Computed values

| crystal | space group | functional | result |
|---|---|---|---|
| BaRuAs | P4/nmm, no. 129 | r²SCAN+rVV10 | average imaginary part of the interband relative permittivity (800–2500 nm) 16 |
| KTlSO4 | P21/m, no. 11 | DFT-r2SCAN | electron mass 17° off the [101] direction 0.71 m_0; electron mass 3° off the [10−1] direction 1.0 m_0; electron mass parallel to the b-axis 1.9 m_0 |
| Ti3CrMn4 | P4/mmm, no. 123 | DFT-r2SCAN | ΔH_f -0.10 eV atom⁻¹ |
| C4H6N4O4 | P-1, no. 2 | DFT-HSE06 | calculated band gap 2.92 eV |
| Mg2RhGeSi | C2/m, no. 12 | DFT-r2SCAN | ħω_p 3.98 eV; RMS Fermi velocity 6.41 ×10⁵ m/s; ρ_0λ product 21.1 ×10⁻¹⁶ Ω m²; minimum plasma energy ħω_p 2.85 eV; maximum Drude plasma frequency 5.36 eV; electrical resistivity times electron mean free path (ρ·λ) for transport along the best axis 12.8 ×10⁻¹⁶ Ω m² |
| HfTiCSb | P-6m2, no. 187 | DFT-r2SCAN | spectral width of the hyperbolic regime 0.00 eV; average imaginary part of the interband relative permittivity (800–2500 nm) 31 |
| NaIrCl4 | C2/m, no. 12 | r²SCAN+rVV10 shifted to the HSE06 gap | index of refraction at 35° to the a-axis for a wavelength of 589 nm 1.97; refractive index n for 589 nm light polarised at 48° to the c axis 2.06; RI at 589 nm (along b) 2.16 |
| Li6Mn5O10 | Cm | r²SCAN+U | electron mass parallel to the b-axis 3.7 m_0; conduction-band effective mass at 12° from the normal to the (001) plane 7.6 m_0; m_e* at 12° from a 20 m_0 |